First-principles data

At the PBEsol level, PtIrPd2Ge2Si2 [Pm] shows a Pd–neighbour distance averaged over the 10 closest atoms of 2.693 Å and an Ir–neighbour distance averaged over the 10 closest atoms of 2.668 Å.